Calculated properties

CsCuCrTeSe2 (P2_1/m)
functional: r2SCAN+rVV10
per-atom electron population of the occupied Cs(5p) states: 6.0
band center ε_5p − EF of occupied Cs states: -8.92 eV
per-atom electron population of the occupied Cu(3d) states: 9.7
band center ε_3d − EF of occupied Cu states: -2.63 eV
per-atom electron population of the occupied Cr(3d) states: 4.8
band center ε_3d − EF of occupied Cr states: -2.08 eV

CaIr3B2 (P6/mmm)
functional: r2SCAN
per-atom electron population of the occupied Ir(5d) states: 8.0
band center ε_5d − EF of occupied Ir states: -3.59 eV
per-atom electron population of the occupied B(2p) states: 2.6
band center ε_2p − EF of occupied B states: -5.15 eV

CoGaSn (F-43m)
functional: r2SCAN
per-atom electron population of the occupied Co(3d) states: 8.1
band center ε_3d − EF of occupied Co states: -1.37 eV
per-atom electron population of the occupied Ga(4s) states: 1.2
band center ε_4s − EF of occupied Ga states: -6.54 eV
per-atom electron population of the occupied Ga(4p) states: 2.1
band center ε_4p − EF of occupied Ga states: -3.87 eV

Ba3Ge2Si (Pnma)
functional: r2SCAN
per-atom electron population of the occupied Ba(5p) states: 6.0
band center ε_5p − EF of occupied Ba states: -13.88 eV
per-atom electron population of the occupied Ge(4s) states: 1.6
band center ε_4s − EF of occupied Ge states: -7.71 eV
per-atom electron population of the occupied Ge(4p) states: 3.7
band center ε_4p − EF of occupied Ge states: -1.55 eV

Ag4Br5Cl2 (P-1)
functional: r2SCAN+rVV10
per-atom electron population of the occupied Ag(4d) states: 9.7
band center ε_4d − EF of occupied Ag states: -3.23 eV
per-atom electron population of the occupied Br(4p) states: 5.4
band center ε_4p − EF of occupied Br states: -2.29 eV
per-atom electron population of the occupied Cl(3p) states: 5.5
band center ε_3p − EF of occupied Cl states: -2.98 eV

NaAcTe2 (R-3m)
functional: r2SCAN+rVV10
per-atom electron population of the occupied Ac(6d) states: 1.9
per-atom electron population of the occupied Ac(5f) states: 0.4
actinium 5f band centre (filled states only, valence band top at zero): -1.90 eV
per-atom electron population of the occupied Te(5s) states: 1.7
tellurium 5s band centre (filled states only, valence band top at zero): -9.64 eV
per-atom electron population of the occupied Te(5p) states: 4.7

Ni2PdGe4 (R-3m)
functional: r2SCAN
per-atom electron population of the occupied Ge(4p) states: 2.7
band center ε_4p − EF of occupied Ge states: -4.03 eV

CaFe2O2(AsO4)2 (C2/m)
functional: r2SCAN+U
per-atom electron population of the occupied O(2p) states: 5.0
oxygen 2p band centre (filled states only, valence band top at zero): -2.69 eV

MgVRuRh (F-43m)
functional: r2SCAN
per-atom electron population of the occupied V(3d) states: 3.8
band center ε_3d − EF of occupied V states: -2.70 eV
per-atom electron population of the occupied Ru(4d) states: 7.6
band center ε_4d − EF of occupied Ru states: -2.71 eV
per-atom electron population of the occupied Rh(4d) states: 8.4
band center ε_4d − EF of occupied Rh states: -3.36 eV

SrPd4SnP2 (P4/mmm)
functional: r2SCAN
per-atom electron population of the occupied Pd(4d) states: 9.3
band center ε_4d − EF of occupied Pd states: -3.41 eV
per-atom electron population of the occupied Sn(5s) states: 1.4
band center ε_5s − EF of occupied Sn states: -8.02 eV
per-atom electron population of the occupied Sn(5p) states: 2.6
band center ε_5p − EF of occupied Sn states: -3.68 eV

HoPd2Si (Pnma)
functional: r2SCAN
per-atom electron population of the occupied Ho(5d) states: 2.0
band center ε_5d − EF of occupied Ho states: -2.97 eV
per-atom electron population of the occupied Pd(4d) states: 9.3
band center ε_4d − EF of occupied Pd states: -3.79 eV
per-atom electron population of the occupied Si(3p) states: 3.0
band center ε_3p − EF of occupied Si states: -3.66 eV

CsAgIn2I8 (P-3)
functional: r2SCAN+rVV10
per-atom electron population of the occupied Cs(5p) states: 6.0
cesium 5p band centre (filled states only, valence band top at zero): -7.76 eV
per-atom electron population of the occupied Ag(4d) states: 9.9
silver 4d band centre (filled states only, valence band top at zero): -2.66 eV
per-atom electron population of the occupied In(5s) states: 1.1
indium 5s band centre (filled states only, valence band top at zero): -6.05 eV

TiTa6Ru2 (C2/m)
functional: r2SCAN
per-atom electron population of the occupied Ti(3d) states: 2.8
band center ε_3d − EF of occupied Ti states: -1.91 eV
per-atom electron population of the occupied Ta(5d) states: 4.0
band center ε_5d − EF of occupied Ta states: -2.23 eV
per-atom electron population of the occupied Ru(4d) states: 7.3
band center ε_4d − EF of occupied Ru states: -2.99 eV

YCoGa5 (P4/mmm)
functional: r2SCAN
per-atom electron population of the occupied Ga(4p) states: 2.0
band center ε_4p − EF of occupied Ga states: -3.68 eV

L21 ThAu2In
functional: r2SCAN
per-atom electron population of the occupied Th(6d) states: 2.9
band center ε_6d − EF of occupied Th states: -3.27 eV
per-atom electron population of the occupied Th(5f) states: 0.6
band center ε_5f − EF of occupied Th states: -2.41 eV
per-atom electron population of the occupied Au(5d) states: 9.5
band center ε_5d − EF of occupied Au states: -5.04 eV

Ti5Bi2 (C2/m)
functional: r2SCAN
per-atom electron population of the occupied Ti(3d) states: 3.0
band center ε_3d − EF of occupied Ti states: -1.30 eV
per-atom electron population of the occupied Bi(6s) states: 1.6
band center ε_6s − EF of occupied Bi states: -11.97 eV
per-atom electron population of the occupied Bi(6p) states: 3.7
band center ε_6p − EF of occupied Bi states: -3.86 eV